Formula, Space group, Case, Theory, Remark, Result, experiment
PdNiSi, P31m, "Sb substituting for Si (next to 6 Ni and 3 Pd), 1 in 9", PBEsol, -, substitution energy 2.00 eV, -
cubic CoCu3, "Pm-3m, #221", -, MEAM (force field), -, transverse speed of sound in a polycrystal 2.705 km/s; elastic Debye temperature 396.0 K, -
rhombohedral ordered Sc0.75In0.25N, "R-3m, #166", "(11-20) slab, t_film = 8.0 Å", PBE0, -, computed band gap 2.07 eV, -
Na4MnNiCl8, P2/m, -, PBE, -, mean distance from Mn to its 6 nearest neighbours 2.558 Å; mean distance from Ni to its 6 nearest neighbours 2.460 Å, -
monoclinic ordered SnS0.6Se1.4, "Cm, #8", "ultrathin sheet, 1 monolayer", PBE+D3(BJ), doubtful, mean electron mass 0.34 electron masses, -
triclinic Hf4AgZnAl2Ga4, "P-1, #2", -, PET-OMAD-S (machine-learned potential), -, energy of formation -0.41 eV per atom, -
monoclinic CoNiO4, "P2/m, #10", "ultrathin sheet, 2-layer-thick film", PBE+D3(BJ), -, density of states within about 0.2 eV of the Fermi level 0.447 states/eV per atom; spin polarisation near the Fermi level -87.03 %; largest spin moment on one atom 0.720 μB, -
monoclinic SnPtS2Se2, "Pm, #6", "ultrathin sheet, 1 monolayer", PBE+D3(BJ), -, cleavage energy 0.47 J/m², -
hexagonal close-packed zirconium, -, "(10-11) slab, t_film = 19.7 Å", PBE, -, surface energy 1.57 J/m², "Zr (α (hcp), P63/mmc): mean surface energy = 1.9 J/m²"
bcc niobium, -, -, PBEsol, -, bulk modulus 183 GPa, "bulk modulus = 170.3 GPa (bcc, polycrystal, 298 K)"
monoclinic Ag10Cu2Sn3Sb, "Pm, #6", "point defect V(Ag) (q = 0) (site 6 of 10), 32-atom supercell, referenced to the pure elements", PBEsol, -, defect formation energy 0.44 eV, -
orthorhombic InGa2P2As, "Imm2, #44", -, PET-OMat-S (machine-learned potential), -, shear modulus (Hill average) 37.71 GPa; Young's modulus (Hill average) 94.49 GPa, -
CdSnSi2O6, C2/c, -, PBEsol, -, volume 12.8 Å³ per atom, -
monoclinic scandium aluminate, "C2/m, #12", -, PBE, -, computed band gap 4.02 eV, -
BeHgZn2Te4, Pmm2, "As substituting for Te (next to 2 Be and 2 Hg), 1 in 16", PET-OMat-S (machine-learned potential), -, substitution energy 0.61 eV, -
monoclinic ordered Hf0.5Zr0.5O2, "P2_1/m, #11", "(010) slab, t_film = 7.2 Å", PBE, -, mean distance to the nearest neighbour 2.023 Å; distance between the film's outermost nuclei 5.700 Å; shortest distance between two atoms 2.002 Å, -